Simulation summary

## InMe3 adsorbed on hydroxylated wurtzite ZnO(10-10), with 3.0 terminal OH, 3.0 bridging OH and 3.0 H2O per nm², coverage 0.75 per nm², intact
ωB97M-V//r2SCAN+rVV10 results
remark: not checked against measurements; a bond of the surface opens
adsorption energy, negative when adsorption is favourable: -1.02 eV

## the transition state of the gas-phase ligand exchange Ni(CH2CHCH2)2 + AlCl3 → Ni(CH2CHCH2)Cl + Al(CH2CHCH2)Cl2, singlet path, step 1 of 2
ωB97X-D3(BJ) results
nickel–carbon distance for the bond that the reaction cleaves: 2.09 angstrom
bond order (Mayer) of the Ni–C bond broken on going from reactants to products: 0.77
aluminum–chlorine distance for the bond that the reaction cleaves: 2.20 angstrom
bond order (Mayer) of the Al–Cl bond broken on going from reactants to products: 0.81
Ni–Cl distance (bond formed in the reaction): 2.32 angstrom
Mayer bond order of the new Ni–Cl bond made by the reaction: 0.46